We ran revTPSS on CsY2CAs (P4mm) (remark: doubtful: it includes the strain energy of another functional's geometry) and found that its heat of formation is -0.41 eV atom⁻¹.
When WAl5 (P6322) is calculated with WC, the heat of formation is -0.16 eV atom⁻¹.
When Nb4S3Se4Te (P3m1) is calculated with rev-vdW-DF2, the heat of formation is -0.93 eV atom⁻¹.
We ran DFT-PBE on CoGe (Pnma) (remark: doubtful: it includes the strain energy of another functional's geometry) and found that its heat of formation is -0.13 eV atom⁻¹.
We ran DFT-PBE on MoCo (Pm-3m) and found that its heat of formation is 0.26 eV atom⁻¹.
When IrPdNi2Si4 (Pm) is calculated with DFT-PBE (remark: doubtful: it includes the strain energy of another functional's geometry), the heat of formation is -0.52 eV atom⁻¹.
We ran DFT-PBE on LiPd2Sn (Fm-3m) and found that its heat of formation is -0.64 eV atom⁻¹.
When ZrNiSi4 (P2/c) is calculated with DFT-PBEsol, the heat of formation is -0.38 eV atom⁻¹.
When In3As2Sb (I-4m2) is calculated with WC, the heat of formation is -0.14 eV atom⁻¹.
When Ti4NbN5 (R-3m) is calculated with DFT-PBE (remark: doubtful: it includes the strain energy of another functional's geometry), the heat of formation is -1.64 eV atom⁻¹.
When Ti2Nb3N5 (R-3m) is calculated with DFT-r2SCAN (remark: doubtful: it includes the strain energy of another functional's geometry), the heat of formation is -1.46 eV atom⁻¹.
When Li7VAs4 (C2/c) is calculated with rSCAN (remark: doubtful: it includes the strain energy of another functional's geometry), the heat of formation is -0.78 eV atom⁻¹.